Computed values

[DFT-PBEsol] intermetallic La5Ru2Au (Fmmm), neutral v_Au, 32-atom supercell: D(E) averaged from about 0.4 eV below to about 0.4 eV above EF = 0.932 states/eV per atom
[PET-OMat-S (machine-learned potential)] intermetallic MgCo3Al2 (P4/mmm): lowest Γ-point phonon frequency excluding acoustic modes (imaginary reported as negative) = 149.4 cm-1
[DFT (LDA)] Ni9Ge2As (P4/mmm), neutral v_As, 48-atom supercell: D(E) averaged from about 0.4 eV below to about 0.4 eV above EF = 0.828 states/eV per atom
[r2SCAN+SOC] intermetallic Pt5Cu (P4/mmm): D(E) averaged from about 0.2 eV below to about 0.2 eV above EF = 1.350 states/eV per atom
[DFT-r2SCAN] ZrTi2NbN4 (zirconium titanium niobium nitride) (P4mm): lattice constant a = 3.106 angstrom, cell parameter along the c axis = 8.734 angstrom
[DFT-HSE06] intermetallic Au5Cu (110) (P4/mmm), 4.0 Å thick layer (remark: doubtful: it includes the strain energy of another functional's geometry): E_surf = 1.06 J m⁻²
[DFT (LDA)] CaAlSiO4F (C2/c), In substituting for Si, 1 in 4: computed maximum gap around the Fermi energy = 4.159 eV, computed E_LUMO − E_HOMO = 0.153 eV
[DFT-r2SCAN] Nb6O (niobium oxide) (C2/m): lattice constant a = 4.895 angstrom, cell length b = 9.675 angstrom, cell parameter along the c axis = 4.886 angstrom
[DFT (LDA)] beta-Zn3As2O6: electron effective mass m* = 0.93 m_e
[DFT (LDA)] alpha-NaAlH4: computed band-gap energy = 4.26 eV
[HSEsol] Zr3GeO8 (I-42m), Ti_Zr (8-fold site), 1-in-12 replacement: computed maximum gap around the Fermi energy = 4.211 eV, computed E_LUMO − E_HOMO = 4.211 eV
[DFT (LDA)] CaF2 (calcium fluoride) (Fm-3m), (311) slab, 4.9 Å thick layer: electron affinity χ = 1.62 eV
[DFT-r2SCAN] delafossite CuInO2, Bi_Cu, 1-in-7 replacement: energy of substitution = 1.17 eV
[HSEsol] intermetallic CoGa5 (I4/mcm): D(E) averaged from about 0.4 eV below to about 0.4 eV above EF = 0.258 states/eV per atom
[BEEF-vdW] IrCo6Pt (P-6m2), neutral N interstitial, 24-atom cell: D(E) averaged from about 0.4 eV below to about 0.4 eV above EF = 1.046 states/eV per atom, electron spin polarization in an energy window around EF = -39.58 %, largest local magnetic moment (spin contribution) = 1.764 Bohr magnetons
[DFT (LDA)] In3Ga6As8Te (Cm), middle pair (remark: doubtful: it includes the strain energy of another functional's geometry): pairwise interaction energy ΔE_int (positive = repulsive) = 0.199 eV